Computed values

When Ti2InSi (space group P4/mmm) is calculated with PET-OMAD-S (machine-learned potential), the frequency of the lowest Γ-point optical mode (negative values denote imaginary frequencies) is 107.9 cm^-1.

When C12H8AgN5O3 (space group C2, monoclinic) (under 2 GPa) is calculated with r2SCAN+D3(BJ), the frequency of the lowest Γ-point optical mode (negative values denote imaginary frequencies) is 22.82 cm^-1.